DFT (PBEsol) predicts that NiCo₂Si₆ (C2/m, #12) (Immm-ordered) has an average DOS within approximately ±0.4 eV of the Fermi level of 0.232 states/eV per atom. MACE-MPA-0 (machine-learned potential) predicts that SnZrPb₂O₆ (Amm2, #38) has a cell volume per atom of 14.8 Å³ per atom. DFT (PBEsol) predicts that Cd₈Ni₃Ir₃ (C2/m, #12) (under biaxial strain of +2.4% in the (010) plane) has an average DOS within approximately ±0.4 eV of the Fermi level of 0.776 states/eV per atom. DFT (r2SCAN) gives a sheet of Sb4SSe5 a calculated smallest valence-to-conduction band gap at the same k-point of 0.989 eV.